compound & space group & system & experiment & functional & remark & result \\
\hline
Hf$_{2}$CrPd & Fm$\bar{3}$m & - & - & PET-OMat-S (machine-learned potential) & - & formation energy per atom -0.23 eV atom⁻¹ \\
Zr2N & P42/mnm & - & - & MS-PBEl & - & formation energy per atom -1.23 eV atom⁻¹ \\
Sr4SbAs & P4/mmm & - & - & DFT-HSE06 & without LO-TO splitting & highest optical phonon frequency at Γ 142 cm-1 \\
Mg$_{2}$GeSiN$_{4}$ & I$\bar{4}$ & - & - & DFT-PBEsol & - & formation energy per atom -0.95 eV atom⁻¹ \\
CaSe$_{2}$ & I4/mcm & - & - & DFT-HSE06 & - & theoretical smallest direct gap 2.568 eV \\
Ga$_{4}$Al$_{4}$TeSe$_{7}$ & P3m1 & [11$\bar{2}$0] axis strained uniaxially by -1% & - & r2SCAN+D3(BJ) & - & lowest zone-centre optic mode frequency (negative when imaginary) 12.80 cm-1 \\
Co2GaGe & Fm-3m & +4.5% biaxial strain in the (001) plane, other dimensions held & - & WC & - & electronic DOS in a window of about ±0.2 eV centered on the Fermi energy 0.451 states/eV per atom; average v$_{F}$ 4.453 10⁵ m/s; spin polarisation in the vicinity of the Fermi level 27.93 %; maximum local spin moment 0.684 Bohr magnetons \\
enargite-type Cu$_{3}$PS$_{4}$ & - & ε$_{biax}$ = +1.6% in the (001) plane & unstrained Cu3PS4 (Pmn21): highest zone-centre phonon 539 cm⁻¹ (298 K, A' mode, IR and Raman) & DFT-PBEsol & without LO-TO splitting & highest optical phonon frequency at Γ 478 cm-1 \\
K$_{2}$CdBr$_{3}$Cl & Cm & - & - & PBEsol+D3 & doubtful: it includes the strain energy of another functional's geometry & E$_{mix}$ (ref. K$_{2}$CdBr$_{4}$ and K$_{2}$CdCl$_{4}$, both C2/m) 5.682 meV per atom \\
Li2MgH4 & I4/mmm & - & - & DFT-r2SCAN & - & theoretical smallest direct gap 4.688 eV \\
AuAlS$_{2}$ & P3m1 & - & - & DFT-r2SCAN & - & directional harmonic mean hole mass ⟨1/m$_{h}$*⟩⁻¹ 0.571 m_0 \\
MgCu2SiS2Te2 & C2 & - & - & WC & - & formation energy per atom -0.47 eV atom⁻¹ \\
MoRh2Cu & I4/mmm & - & - & DFT-r2SCAN & - & lowest zone-centre optic mode frequency (negative when imaginary) 159.1 cm-1 \\
In$_{3}$AlN$_{4}$ & P$\bar{4}$3m & ε$_{biax}$ = +2% in the (001) plane, all other strains zero & - & DFT-HSE06 & - & theoretical smallest direct gap 1.328 eV \\
NbIr$_{3}$ & P6$_{3}$/mmc & - & - & SCAN & - & electronic DOS in a window of about ±0.4 eV centered on the Fermi energy 0.363 states/eV per atom \\
In$_{5}$N$_{3}$Sb$_{2}$ & R$\bar{3}$m & - & - & DFT-r2SCAN & - & theoretical band gap 0.00 eV \\
Sr$_{2}$Co$_{2}$OSe$_{2}$F$_{2}$ & I4/mmm & P = 12 GPa & - & PET-OMat-S (machine-learned potential) & without LO-TO splitting & highest optical phonon frequency at Γ 494 cm-1 \\
Ag$_{2}$ZnPbTe$_{4}$ & I$\bar{4}$2m & P = 3 GPa & - & TM & - & electronic DOS in a window of about ±0.2 eV centered on the Fermi energy 0.285 states/eV per atom \\
EuNiZnAl$_{2}$ & I4mm & - & - & DFT-r2SCAN & - & average volume per atom 18.3 Å^3/atom \\
ZrAgAl & P$\bar{6}$m2 & - & - & DFT-r2SCAN & without LO-TO splitting & highest optical phonon frequency at Γ 311 cm-1 \\
Lu$_{3}$Sc$_{3}$TaO$_{12}$ & R3 & - & - & optB88-vdW & doubtful: it includes the strain energy of another functional's geometry & formation energy per atom -3.65 eV atom⁻¹ \\
PbSi$_{2}$CGe$_{2}$ & P3m1 & - & - & DFT-PBEsol & - & formation energy per atom 0.40 eV atom⁻¹ \\
HgP2 & Pna21 & +0.75% uniaxial strain along [001] & - & r2SCAN+D4+SOC & - & theoretical smallest direct gap 1.686 eV \\
Ag$_{2}$CdSe$_{4}$ & I4$_{1}$/a & - & - & HLE17 & - & electronic DOS in a window of about ±0.4 eV centered on the Fermi energy 0.447 states/eV per atom \\